First-principles data

- HfZrAl in P63/mmc: DFT (PBEsol) density of states within about 0.2 eV of the Fermi level 0.899 states/eV per atom, shear modulus (Hill average) 60.48 GPa, Young's modulus (Hill average) 154.2 GPa, elastic constant C11 198.7 GPa, elastic constant C12 96.40 GPa, elastic constant C13 59.53 GPa
- lithium niobite (LiNbO$_2$), -3% uniaxial strain along [11-20]: DFT (r2SCAN) static dielectric constant 14.4
- triclinic MgCdSi$_2$Sb$_3$P in P1, triclinic: DFT (PBEsol) longitudinal speed of sound in a polycrystal 4.370 km/s, transverse speed of sound in a polycrystal 2.302 km/s, elastic Debye temperature 254.8 K
- tetragonal BaAu$_2$O$_4$ in I4$_1$/a, tetragonal, +2.4% uniaxial strain along [001], other dimensions held: r2SCAN+D3(BJ)-ATM (remark: without LO-TO splitting) highest zone-center phonon 602 cm⁻¹
- cubic Ni$_4$N, -2.4% biaxial strain in the (001) plane, other dimensions held: hybrid DFT (HSE06) (remark: doubtful: the cells may be in different spin or electronic states, so their differences needn't come from the stated change) density of states within about 0.2 eV of the Fermi level 0.312 states/eV per atom, spin polarisation near the Fermi level -37.34 %, largest spin moment on one atom 1.039 μB, energy relative to the unstrained cell -56.38 meV/atom, mean in-plane stress, positive in tension -13.84 GPa
- rhombohedral KIrSe$_2$ in R3m, rhombohedral: hybrid DFT (HSE06) electron effective mass 0.33 electron masses
- rhombohedral Zr$_2$RuAl$_3$ in R$\bar{3}$m, rhombohedral: hybrid DFT (HSE06) volume 17.0 Å³ per atom
- orthorhombic Ge$_3$Si$_2$C$_3$ in Fmm2, orthorhombic: DFT (r2SCAN) calculated band gap 0.49 eV